First-principles data

## CsRb$_2$Br$_3$F$_6$ in C2/m
PBEsol results
mean distance from Rb to its 6 nearest neighbours: 2.827 Å
mean distance from Cs to its 6 nearest neighbours: 2.990 Å

## CsRb$_3$AuBr$_3$ in Amm2
r2SCAN results
mean distance from Rb to its 6 nearest neighbours: 3.494 Å

## Rb2LaBiSe4 in P2/m
r2SCAN results
mean distance from Rb to its 6 nearest neighbours: 3.467 Å

## CsRbCaThSe₄ in P2/m, monoclinic
r2SCAN results
mean distance from Rb to its 6 nearest neighbours: 3.513 Å
mean distance from Cs to its 6 nearest neighbours: 3.591 Å

## Cs₃KRb₂Au₃Cl₃ in Cm, monoclinic
r2SCAN results
mean distance from Rb to its 6 nearest neighbours: 3.406 Å
mean distance from K to its 6 nearest neighbours: 3.318 Å

## Rb$_4$AuI$_2$Cl in P2/m
r2SCAN results
mean distance from Rb to its 6 nearest neighbours: 3.550 Å